Simulation summary

We ran PET-OMat-S (machine-learned potential) on Mg6STe5 in Cm and found that its Hill shear modulus is 12.75 GPa and its isotropic Young's modulus in the Voigt–Reuss–Hill (VRH) scheme is 34.23 GPa.
We ran PBE on a sheet of BiInSe3 (+3.6% uniaxial strain in its plane, at right angles to a shortest lattice vector, other dimensions held) and found that its E_vac − E_CBM is 5.12 eV.